the gas-phase dissociative ionization e⁻ + MoOS2 → MoOS⁺ + S + 2 e⁻
functional: r²SCAN-D4//ωB97X-D3(BJ)
remark: not checked against measurements
thermochemical onset at 0 K: 12.71 eV

dissociative electron attachment to gas-phase Zn(GeH3)Cl yielding Zn(GeH3)⁻ + Cl
functional: r²SCAN-D4//ωB97X-D3(BJ)
remark: not checked against measurements
thermochemical onset at 0 K: 3.10 eV

gas-phase dissociative ionization e⁻ + SiMe2(OMe)2 → SiMe(OMe)2⁺ + CH3 + 2 e⁻
functional: PBE0-D3(BJ)//ωB97X-D3(BJ)
remark: not checked against measurements
thermochemical onset at 0 K: 9.92 eV

the gas-phase dissociative electron attachment e⁻ + SnH3Cl → SnH2Cl + H⁻
functional: ωB97M-V//ωB97X-D3(BJ)
remark: not checked against measurements
thermochemical onset at 0 K: 2.38 eV

reaction ClOF(g) + e⁻ → ClF⁺(g) + O(g) + 2e⁻
functional: r²SCAN-D4//ωB97X-D3(BJ)
remark: not checked against measurements
thermochemical onset at 0 K: 14.44 eV

gas-phase dissociative ionization e⁻ + Ru(dmbd)(CO) → Ru(dmbd) + CO⁺ + 2 e⁻, dmbd: 2,3-dimethylbutadiene
functional: B2GP-PLYP-D3(BJ)//ωB97X-D3(BJ)
remark: not checked against measurements
thermochemical onset at 0 K: 16.47 eV

the gas-phase dissociative ionization e⁻ + BCl3(NCMe) → BCl2(NCMe)⁺ + Cl + 2 e⁻, NCMe: acetonitrile
functional: r²SCAN-D4//ωB97X-D3(BJ)
remark: not checked against measurements
thermochemical onset at 0 K: 9.96 eV

gas-phase ion-pair formation e⁻ + InMeEt → InEt⁺ + CH3⁻ + e⁻
functional: CCSD(T)//ωB97X-D3(BJ)
remark: not checked against measurements
thermochemical onset at 0 K: 8.03 eV

the gas-phase dissociative ionization e⁻ + AsOBr2 → AsOBr⁺ + Br + 2 e⁻
functional: PBE0-D3(BJ)//ωB97X-D3(BJ)
remark: not checked against measurements
thermochemical onset at 0 K: 11.36 eV

the gas-phase dissociative ionization e⁻ + Ga(acac)3 → Ga(acac)2⁺ + acac + 2 e⁻, acac: acetylacetonato
functional: B2GP-PLYP-D3(BJ)//ωB97X-D3(BJ)
remark: not checked against measurements
thermochemical onset at 0 K: 8.88 eV

gas-phase ion-pair formation e⁻ + EtOH → CH2CH2OH⁺ (rearranged) + H⁻ + e⁻, parent molecule: ethanol
functional: B2GP-PLYP-D3(BJ)//ωB97X-D3(BJ)
remark: not checked against measurements
thermochemical onset at 0 K: 10.09 eV

gas-phase dissociative ionization e⁻ + InCl2(dmae) → InCl(dmae) + Cl⁺ + 2 e⁻, dmae: 2-dimethylaminoethoxo
functional: ωB97M-V//ωB97X-D3(BJ)
remark: not checked against measurements
thermochemical onset at 0 K: 17.07 eV

gas-phase dissociative electron attachment e⁻ + GaMe(NMe2)2 → Ga(NMe2)2⁻ + CH3
functional: PBE0-D3(BJ)//ωB97X-D3(BJ)
remark: not checked against measurements
thermochemical onset at 0 K: 1.62 eV

gas-phase dissociative electron attachment e⁻ + CrO2HEt → CrO2H⁻ + C2H5
functional: B2GP-PLYP-D3(BJ)//ωB97X-D3(BJ)
remark: not checked against measurements; the double hybrid and the other functionals disagree
thermochemical onset at 0 K: 0.73 eV

gas-phase dissociative ionization e⁻ + SiMeF → SiMe⁺ + F + 2 e⁻
functional: ωB97M-V//ωB97X-D3(BJ)
remark: not checked against measurements
thermochemical onset at 0 K: 13.17 eV

fragmentation of an isolated InH2(NH2) molecule into InH2⁻ and NH2 upon electron attachment
functional: r²SCAN-D4//ωB97X-D3(BJ)
remark: not checked against measurements
thermochemical onset at 0 K: 1.77 eV

the gas-phase dissociative ionization e⁻ + MeCH=NH → HCNH + CH3⁺ + 2 e⁻, parent molecule: ethanimine
functional: PBE0-D3(BJ)//ωB97X-D3(BJ)
thermochemical onset at 0 K: 13.76 eV

gas-phase ion-pair formation e⁻ + ZrCl(NMe2) → ZrCl⁺ + NMe2⁻ + e⁻
functional: ωB97M-V//ωB97X-D3(BJ)
remark: not checked against measurements; a ground state's spin is unsure
thermochemical onset at 0 K: 10.02 eV

gas-phase ion-pair process e⁻ + As(SH)3 → As(SH)2⁺ + SH⁻ + e⁻
functional: ωB97M-V//ωB97X-D3(BJ)
remark: not checked against measurements
thermochemical onset at 0 K: 7.58 eV

the gas-phase dissociative ionization e⁻ + HfH2F → HfHF + H⁺ + 2 e⁻
functional: PBE0-D3(BJ)//ωB97X-D3(BJ)
remark: not checked against measurements; a structure keeps a stray imaginary mode
thermochemical onset at 0 K: 16.80 eV

gas-phase electron-impact dissociative ionization BH3(AsH3) + e⁻ → H⁺ + BH2(AsH3) + 2e⁻
functional: r²SCAN-D4//ωB97X-D3(BJ)
remark: not checked against measurements
thermochemical onset at 0 K: 17.43 eV

gas-phase dissociative electron attachment e⁻ + n-C4F9 → 1-C4F8 + F⁻, parent molecule: nonafluorobutyl radical
functional: B2GP-PLYP-D3(BJ)//ωB97X-D3(BJ)
remark: not checked against measurements
thermochemical onset at 0 K: -0.96 eV

electron-induced heterolytic cleavage TeCl(SH) → Te(SH)⁺ + Cl⁻ in the gas phase
functional: B2GP-PLYP-D3(BJ)//ωB97X-D3(BJ)
remark: not checked against measurements; a ground state's spin is unsure
thermochemical onset at 0 K: 7.48 eV

dissociative electron attachment to gas-phase GaF(OH)2 yielding F⁻ and Ga(OH)2
functional: PBE0-D3(BJ)//ωB97X-D3(BJ)
remark: not checked against measurements
thermochemical onset at 0 K: 1.95 eV

gas-phase dissociative electron attachment e⁻ + SiEtF → SiEt + F⁻
functional: PBE0-D3(BJ)//ωB97X-D3(BJ)
remark: not checked against measurements
thermochemical onset at 0 K: 2.87 eV

dissociative electron attachment to gas-phase WClBr yielding WCl⁻ + Br
functional: ωB97M-V//ωB97X-D3(BJ)
remark: not checked against measurements; includes a large, rough spin-orbit shift; a ground state's spin is unsure
thermochemical onset at 0 K: 2.17 eV

gas-phase dissociative electron attachment e⁻ + Ta(NEt)F3 → TaF3 + NEt⁻
functional: PBE0-D3(BJ)//ωB97X-D3(BJ)
remark: not checked against measurements
thermochemical onset at 0 K: 5.60 eV

gas-phase ion-pair formation e⁻ + Ta(NEt)I3 → TaI3⁻ + NEt⁺ (rearranged) + e⁻
functional: B2GP-PLYP-D3(BJ)//ωB97X-D3(BJ)
remark: not checked against measurements; the double hybrid and the other functionals disagree
thermochemical onset at 0 K: 11.84 eV

the gas-phase ion-pair formation e⁻ + Co(EtCp)H → CoH⁺ + EtCp⁻ + e⁻
functional: r²SCAN-D4//ωB97X-D3(BJ)
remark: not checked against measurements
thermochemical onset at 0 K: 9.81 eV

gas-phase electron-impact dissociative ionization TiCl3Br + e⁻ → Br⁺ + TiCl3 + 2e⁻
functional: r²SCAN-D4//ωB97X-D3(BJ)
remark: not checked against measurements
thermochemical onset at 0 K: 15.33 eV

the gas-phase dissociative ionization e⁻ + ZrCl3(SMe) → ZrCl3⁺ + SMe + 2 e⁻
functional: PBE0-D3(BJ)//ωB97X-D3(BJ)
remark: not checked against measurements
thermochemical onset at 0 K: 11.35 eV

reaction TeO2Cl(g) + e⁻ → TeO2⁺(g) + Cl(g) + 2e⁻
functional: r²SCAN-D4//ωB97X-D3(BJ)
remark: not checked against measurements
thermochemical onset at 0 K: 12.05 eV